1. WC-type niobium nitride, neutral B_{i}, 36-atom supercell, Nb-rich conditions: DFT-PBE ΔEf 4.3 eV
2. gallium selenide (space group P-6m2), neutral Li_{i}, in-plane strain: -0.75% biaxial, plane: (0001), cell size: 32 atoms, μ_Se at the Se-rich limit: optB88-vdW (remark: doubtful: it includes the strain energy of another functional's geometry) ΔEf -0.4 eV
3. β′-ZnAg (space group Pm-3m), neutral B_{i}, 32-atom supercell, Ag-rich conditions: DFT-PBE ΔEf 2.5 eV
4. Ru4Cu3Ag (space group R-3m): DFT-PBE formation energy 0.4 eV atom⁻¹
5. diniobium carbide (space group P-3m1), (11-20) face, 6.3 Å thin film: DFT-PBE surface energy 3.1 J/m^2
6. t-tellurium, Sb_{Te}, 1 out of 27: PBE+D3(BJ) energy of substitution 0.0 eV
7. Ga4SeS3 (space group Cm): PBE+D3(BJ) (remark: without LO-TO splitting) highest-frequency Γ mode without LO–TO splitting 361 1/cm
8. InGa2SbAs2 (space group P3m1): PBEsol+D3(BJ) (remark: doubtful) average DOS within approximately ±0.4 eV of the Fermi level 0.040 states/eV per atom
9. 3R-tungsten disulfide (space group R3m), 2D slab, N = 5 layers: DFT (LDA) calculated Eg (direct) 1.590 eV; vs expt.: bulk WS2 (3R, R3m): smallest direct gap 2.06 eV (77 K, A exciton transition energy, exciton binding not added)
10. Au3NbSe4 (space group P-43m): DFT-PBE volume per atom 29 A^3/atom
11. Ge2BiSbTe5 (space group Cm), (010) surface, 6.2 Å film: HSE06@PBE (remark: doubtful: differences from other cells or methods may come from unequal k-meshes, smearings or other settings) calculated band gap 1.2 eV
12. rock-salt TiN (space group Fm-3m), (110) surface, 4.5 Å film: MEAM (force field) surface energy 2.6 J/m^2